Simulation summary

According to vdW-DF2, orthorhombic Ag3LaBa2O7 (space group Pmmm) has a calculated band-gap energy of 0.0 eV.
At the r2SCAN+rVV10 level, tetragonal SnSr2GeF8 (space group P4mm) shows a unit cell dimension a of 4.178 Å, a c lattice constant of 10.13 Å, a ρ of 4.871 g/cc and a mean nearest-neighbour distance of 2.204 Å.
According to revPBE, simple cubic Bi (remark: doubtful) has an average band velocity magnitude at EF of 16.02 10⁵ m/s.
According to r2SCAN+rVV10, rhombohedral Co3SeSn2Te (space group R3m) has a calculated band-gap energy of 0.0 eV.
According to rVV10, tetragonal SnTiPb2O6 (space group P4mm) (+1% uniaxial strain parallel to [110]) has an atomic volume of 14 Å3/atom.
At the PBE+U level, Cs2In2Mn2O7 (space group P-31m) shows a ΔEf of -1.8 eV per atom.
According to PET-OMat-S (machine-learned potential), Ti2IrCu (space group P21/m) has a shear modulus (VRH average) of 56.66 GPa and a Young's modulus E in the Hill approximation of 149.8 GPa.
According to DFT (r2SCAN), orthorhombic SnPbMg (space group Fmmm) has a density of electronic states g(E) within roughly 0.2 eV on either side of the Fermi level of 0.462 states/eV per atom.
At the DFT-PBE level, double perovskite NbScBa2O6 shows a ΔEf of -3.1 eV per atom.
At the PBEsol+D3(BJ) level, In2GaAl3N6 (space group P3m1) (at 10 GPa) shows a conduction-band effective mass of 0.20 m_0.
According to DFT-PBE, hexagonal MoP (space group P63/mmc) (remark: doubtful: it includes the strain energy of another functional's geometry) has a ΔEf of -0.7 eV per atom.
At the hybrid DFT (HSE06) level, tetragonal LuOI (space group P4/nmm) shows a calculated band-gap energy of 4.1 eV.
At the CHGNet 0.3.0 (machine-learned potential) level, InAlSb2 (space group P-4m2) (at 2 GPa) (remark: doubtful: it relaxed to a cell whose proportions differ from the given one's by over 8%) shows a lowest Γ-point phonon frequency excluding acoustic modes (imaginary reported as negative) of 14.66 cm^-1.
At the HSE06@PBE level, La2PbSnO6 (space group R-3) shows a calculated band-gap energy of 3.7 eV.
According to DFT (r2SCAN), rhombohedral HfZr4CN4 (space group R3m) has a density of electronic states g(E) within roughly 0.2 eV on either side of the Fermi level of 0.315 states/eV per atom.
At the SCAN level, hexagonal PdSb (space group P63/mmc) (initial structure: wurtzite) (remark: doubtful: it includes the strain energy of another functional's geometry) shows a ΔE relative to P63/mmc of 266.6 meV/atom.